Computed values

the study of adsorption in BEEF-vdW (on RPBE's structures) gives the (0001) surface of PtMg2Si (space group P63/mmc) a σ(E_ads) of OH from the BEEF-vdW ensemble of 0.36 eV.